Calculations on the reaction NiCp2* + H* → Ni(Cp)* + CpH* on Ni/Si-terminated NiSi(111) with rev-vdW-DF2 (remark: this method missed its lab check; the surface itself rearranges; the saddle is only one stage's, and another may be higher; DFT didn't follow the whole path) yield a ΔE‡ from the separately adsorbed reactants of 1.72 eV.
Calculations on La+Ta co-substituted HfO2 with the tetragonal P42/nmc structure (cation-site fractions: 12.5% La, 12.5% Ta) (stress-free, one quasi-random Hf24La4Ta4O64 cell) with r²SCAN+rVV10 (remark: not checked against measurements; the tetragonal cell is distorted, and is tetragonal only on average) yield a pseudocubic short-axis length of 5.124 Å, an intermediate-length cell edge in the pseudocubic setting of 5.138 Å and a longest pseudocubic lattice constant of 5.256 Å.
With scalar-relativistic r²SCAN, we obtain for an isolated system of one neutral sodium atom and one neutral gallium atom (lowest electronic state found, relative to the separate atoms) (remark: not checked against measurements) an interaction energy ΔE_int at 1.6 Å of 5.443 eV, an interaction energy ΔE_int at 1.8 Å of 2.760 eV, an interaction energy ΔE_int at 2 Å of 1.265 eV, an interaction energy ΔE_int at 2.2 Å of 0.271 eV, an interaction energy ΔE_int at 2.4 Å of -0.273 eV and an interaction energy ΔE_int at 2.6 Å of -0.543 eV.
Calculations on the ionizing electron–W(CO)4(N2) collision in the gas phase that yields the W(CO)4 cation, a neutral N2 fragment and 2 free electrons with B2GP-PLYP-D3(BJ)//ωB97X-D3(BJ) (remark: not checked against measurements) yield a thermochemical threshold at 0 K of 9.41 eV.
With PBEsol + non-self-consistent spin-orbit coupling on rescaled r²SCAN geometries, we obtain for an isolated 0.43 nm thick (0001) slab of hexagonal CW in No. 187 (3 atomic layers, both faces W-terminated) a g(E_F), electronic density of states per atom at the Fermi level of 0.380 states/(eV atom).
With r²SCAN-D4//ωB97X-D3(BJ) (ωB97X-V for some structures), we obtain for the gas-phase oxidative addition Ru(cymene) + H2 → RuH2(cymene) (cymene: p-cymene) (remark: the same calculation in ωB97M-V missed its lab check on activation energies; DFT didn't confirm the whole path) a relative enthalpy of the triplet transition state for step 2 of 2 at 298 K (separated reactants = 0) of -93.9 kJ/mol.
With r²SCAN+rVV10, we obtain for the etch step Cl2(g) → Cl (on 1 O and 1 Ti) + Cl (on 1 Ti) (Cl2 breaking its Cl-Cl bond) on bare tetragonal SrTiO3(001), TiO2-ended (1.21 nm² cell) a Cl-Cl interatomic distance at the saddle point, a bond the reaction breaks of 2.20 Å and a lower bound on the barrier's imaginary frequency along the reaction coordinate at the transition state of 68 cm^-1.
With r²SCAN + Boltzmann transport, we obtain for hexagonal Laves phase Os2Sc (remark: this method missed its lab check; the mean free path is too short for Boltzmann transport to be reliable) a ρ_a(295 K), phonon-limited of 104 uOhm cm, a phonon-limited electrical resistivity along c at 295 K of 36.5 uOhm cm and a direction-averaged phonon-limited resistivity at 295 K of 64.3 uOhm cm.
With r²SCAN+rVV10//rev-vdW-DF2, we obtain for the reaction SiH3OCH3* → CH3O* + SiH3* on Si-terminated TaSi2(10-12) (remark: not checked against measurements) a reaction energy with each species adsorbed separately of -0.48 eV.
Calculations on the reaction N2H4* → 2 NH2* on Ru(0001) precovered with 1.9 (EtCp) per nm² (1.59 nm² cell) with r²SCAN+rVV10//rev-vdW-DF2 (remark: the same calculation in rev-vdW-DF2 missed its lab check on clean surfaces' barriers; the clean surface's cell may differ in width) yield a transition-state energy relative to that on the clean surface, both referenced to the gas phase of 0.57 eV.
Calculations on an O atom (in C7H7O; bonded to C, and to Si of the surface) of reacted benzaldehyde (turned into C7H7O (with H from the slab, on Si)) on (100)-oriented Si0.5Ge0.5 in the 2×1 dimer reconstruction with one chemisorbed H at every dimer atom (coverage 0.82 per nm²) with HSE06 ΔSCF on r²SCAN+rVV10 geometries (remark: its lab check passed, but had no case like this; one random arrangement of the alloy; other products may be lower) yield an O 1s binding energy (referenced to the vacuum level of the adsorbate-free surface, calibrated to one measured line) of 536.35 eV.
Calculations on zinc on the gallium site in monoclinic GaInO4Zn in No. 10 (with its cations ordered, net spin 1 μB at charge 0 and 0 μB at charge -1) with HSE06 hybrid DFT yield a mass-weighted structural difference ΔQ = (Σ m_i ΔR_i²)^½ between charge states 0 and -1 of 2.64 amu^½ Å and a maximum atomic displacement between charge states 0 and -1 of 0.13 Å.
Calculations on aqueous [Fe(H3SiO4)(H2O)5]⁺ (octahedral, quintet, ligand bound by 1 O, protonated at O ×3; ligand, in any protonation state: silicate) with B3LYP-D4/C-PCM with no outer waters yield a Fe–O bond distance to the ligand of 1.969 Å, a min. Fe–water bond length of 2.181 Å and a maximum Fe–O distance to coordinated water of 2.260 Å.
Calculations on hydrogen interstitial close to the amorphous HfO2/amorphous SiO2 interface (5.5 Å into the amorphous HfO2 from interface 2, bonded to 1 O at charge +2, bonded to 3 Hf at charge -1, Fermi level at the VBM of amorphous HfO2, against H2 molecules) with HSE06 hybrid DFT (remark: one site in one model; the H stays a proton, with its electrons on the stack's own atoms; not checked against measurements) yield a formation energy for a defect charge of 0 of 1.67 eV.
With DFT-LDA, we obtain for a parallel bilayer of SnS2 on H-MoTe2 in AbA AbC stacking (sites lettered from the bottom, anions in capitals, strained to a common lattice) (remark: not checked against measurements; rough, as the gap is nearly or fully closed) an E − E(AbA BcA) of 98.17 meV per unit cell, a vertical separation between the closest atomic planes of neighboring layers of 3.809 Å and a potential step (top vacuum minus bottom vacuum) of -121.4 mV.
With PBE0-D3(BJ)//ωB97X-D3(BJ), we obtain for the gas-phase dissociative ionization e⁻ + AlMe2F → AlMe2 + F⁺ + 2 e⁻ (remark: not checked against measurements) a thermochemical threshold at 0 K of 24.09 eV.
Calculations on the reaction Al(C2H5)I2* → Al(C2H5)I* + I* on Al-terminated Al3Ta(110) with rev-vdW-DF2 yield a d(Al–I) at the transition state for the bond being cleaved of 5.06 Å, an absolute value of the transition-state imaginary frequency, frozen slab of 17 cm^-1, a net Bader charge of the adsorbate at the transition state of -0.94 e and a ZPE correction to the forward barrier of -0.01 eV.
With rev-vdW-DF2, we obtain for the reaction Al(C2H5)2(acac)* → Al(C2H5)(acac)* + C2H5* on Al/Ir-terminated IrAl(110) (acac: acetylacetonate) a d(Al–C) at the transition state for the bond being cleaved of 2.95 Å, an absolute value of the transition-state imaginary frequency, frozen slab of 103 cm^-1, a net Bader charge of the adsorbate at the transition state of -0.77 e and a ZPE correction to the forward barrier of -0.08 eV.
With HSE06 (partly with r²SCAN force constants) + T-matrix and Boltzmann transport, we obtain for a carbon-for-gallium substitution in beta-Ga2O3 in No. 12 (tetrahedral Ga site, charge +1, C relaxed off the site, no free-carrier scattering, averaged over directions) (remark: the same calculation in r2SCAN missed its lab check on dopants that give free carriers; the defect's scattering is probably a little low) a defect concentration giving Δκ_L/κ_L,0 = −10% at room temperature of 4.2e+19 cm⁻³ and a defect concentration giving Δκ_L/κ_L,0 = −50% at room temperature of 6.9e+20 cm⁻³.
With r²SCAN+rVV10//rev-vdW-DF2, we obtain for the splitting of surface-bound NH3 into surface-bound NH2 and one H adatom on Mo(110) with C6H5C2H5 preadsorbed at an areal density of 1.7 nm⁻² (1.75 nm² cell, PhEt: ethylbenzene) (remark: not checked against measurements; the search may have missed a lower arrangement of the layer) a reaction energy with each species adsorbed separately of -1.07 eV.
Calculations on an aluminum-for-silicon substitution in sinoite (N2OSi2) (charge 0, spin 1/2, about C1 symmetry, nucleus: N with 3 Si at 1.71 to 1.73 Å, 2.77 Å from the atom with the most spin) with DD-PBE0 on HSE06 geometries yield a ¹⁴N Fermi contact hyperfine constant of 1.16 MHz, a ¹⁴N anisotropic hyperfine constant b (A∥ = a + 2b) of 1.89 MHz, a ¹⁴N NQCC of -1.96 MHz and an integrated spin magnetization in the atom's Voronoi volume of 0.031 electrons.
Calculations on the reaction Al(CH3)3(g) + NH2* → NH(Al(CH3)2)* + CH4(g) (exchange with a surface group; the two bonds swap partners) at a surface Ga atom on otherwise H-terminated GaN(0001) (H on three top atoms in four, a neighbouring Ga bears H, 1.05 nm² cell) with HSE06-D3(BJ)//r²SCAN+rVV10 (remark: not checked against measurements; other bonds change too; the surface rearranged as it relaxed) yield an activation energy from the start of the reaction path of 1.88 eV, an energy of the transition state above the separated reactants of -0.64 eV and a reverse activation energy from the adsorbed products of 1.48 eV.
With r²SCAN + T-matrix and Boltzmann transport, we obtain for a zirconium-for-aluminum substitution in zinc-blende AlP (charge +1, no free-carrier scattering, 1e20 defects/cm³) (remark: this method missed its lab check on dopants that give free carriers) a mean phonon-defect scattering rate τ⁻¹ at 1 THz from the mass perturbation V_M alone of 0.22 ns⁻¹, a mean phonon-defect scattering rate τ⁻¹ at 1.5 THz from the mass perturbation V_M alone of 1.5 ns⁻¹, a mean phonon-defect scattering rate τ⁻¹ at 2 THz from the mass perturbation V_M alone of 8.2 ns⁻¹, a mean phonon-defect scattering rate τ⁻¹ at 3 THz from the mass perturbation V_M alone of 170 ns⁻¹, a mean phonon-defect scattering rate τ⁻¹ at 4 THz from the mass perturbation V_M alone of 76 ns⁻¹ and a mean phonon-defect scattering rate τ⁻¹ at 6 THz from the mass perturbation V_M alone of 48 ns⁻¹.
With rev-vdW-DF2, we obtain for WOCl4 adsorbed on the clean Co(0001) surface (coverage 1.19 per nm², reacted: split into WOCl3 (on Co) and Cl (on Co), 1 W-Cl bond opened) (remark: the same calculation in r2SCAN+rVV10 missed its lab check; other products may be lower) a reactive adsorption energy relative to the gas-phase molecule (negative = exothermic) of -3.54 eV.